{"compound": "Si_Zr at the 180° domain wall on (100) in polar orthorhombic ZrO₂ (space group Pca2_1)", "system": "with the tetragonal pattern reversed and the polar layers in register, charge 0, defect at (0, 0, 0) of the non-polar parent's cell, one defect per 51 Å² of wall, wall moving with oxygen crossing the cation plane", "method": "r²SCAN+rVV10", "remark": "not checked against measurements; the defect partly reverses its neighbours; the wall slides freely from some places; a well on the path isn't counted", "overall energy barrier for the domain wall to pass the defect, easier direction [eV]": 0.798, "overall barrier to wall passage through the defect, higher-barrier direction [eV]": 0.828}
{"compound": "N_O at the 180° domain wall on (010) in polar orthorhombic HfO₂ (space group Pca2_1)", "system": "DW type: tetragonal pattern conserved with no polar-layer offset, charge: -1, defect position in nonpolar parent cell: (0.25, 0.75, 0.25), site: 3-fold O, DW area per defect: 53 Å², DW motion: O stays in its cation tetrahedron", "method": "LDA on r²SCAN+rVV10 geometries", "remark": "not checked against measurements; uncorrected for its images' field, which can attract the wall", "overall energy barrier for the domain wall to pass the defect, easier direction [eV]": 0.456, "overall barrier to wall passage through the defect, higher-barrier direction [eV]": 0.456}